When HfP2S6 (Fdd2, orthorhombic) is calculated with r2SCAN meta-GGA, the hole mass (harmonic mean over directions) is 1.578 m_e.

When RbPbI2Br (Pmmm) (at 4 GPa) is calculated with DFT (PBEsol), the hole mass (harmonic mean over directions) is 0.249 m_e.